We ran r2SCAN meta-GGA on the Sr$_3$Al$_2$P$_4$ (110) surface (space group C2/c, monoclinic) (outermost layer AlP, subsurface Sr, from the bulk band edges) and found that its ionization energy is 3.9 eV.
When the (01-1) surface of RbNbO3 (space group P-1) (ending in half a plane of Rb over O, from the bulk band edges) is calculated with HSE06 hybrid DFT, the ionization energy is 5.6 eV.
We ran HSE06 hybrid DFT on the Zn$_2$SnGeP$_4$ (101) surface (space group I$\bar{4}$, tetragonal) (outermost layer Zn, subsurface P, from the bulk band edges) and found that its ionization energy is 5.4 eV.
When the BeSiSb$_2$ (001) surface (space group I$\bar{4}$2d, tetragonal) (outermost layer a half layer of BeSi, subsurface 2 Sb, from the bulk band edges) is calculated with HSE06 hybrid DFT, the ionization energy is 4.8 eV.
When the MgBeSi$_2$P$_4$ (101) surface (space group I$\bar{4}$, tetragonal) (outermost layer Mg, subsurface P and Si, from the bulk band edges) is calculated with r2SCAN meta-GGA, the ionization energy is 4.8 eV.
When the (001) surface of C4H8K2N4NiO10 (space group P21/c) (ending in H (out of H2ON) over HO, half a plane of O, half a plane of O, N, K, HON (out of H2ON) and C, from the bulk band edges) is calculated with r2SCAN+U+rVV10, the ionization energy is 5.2 eV.
When the trirutile-type nickel tantalate (110) surface (outermost layer 2 O, subsurface O, from the bulk band edges) is calculated with HSE06 hybrid DFT, the ionization energy is 8.7 eV.
When the (001) surface of Y6OsI10 (space group No. 2) (top layer I, then I and I, from the bulk band edges) is calculated with r2SCAN+rVV10, the ionization energy is 4.2 eV.
We ran HSE06 hybrid DFT on the beta-silver gallate (010) surface (outermost layer O, subsurface AgGa, from the bulk band edges) and found that its ionization energy is 7.5 eV.
We ran r2SCAN+rVV10 on the carbon dioxide (001) surface (space group P4$_2$/mnm, tetragonal) (outermost layer a half layer of CO$_2$, subsurface CO$_2$, from the bulk band edges) and found that its ionization energy is 8.6 eV.
When the K$_4$MgW$_3$O$_{12}$ (001) surface (space group P$\bar{1}$, triclinic) (outermost layer a half layer of K, subsurface O, from the bulk band edges) is calculated with HSE06 hybrid DFT, the ionization energy is 6.7 eV.
When the Ba$_2$Pd(PO$_4$)$_2$ (001) surface (space group C2/m, monoclinic) (outermost layer O, subsurface O and Ba, from the bulk band edges) is calculated with r2SCAN meta-GGA, the ionization energy is 5.3 eV.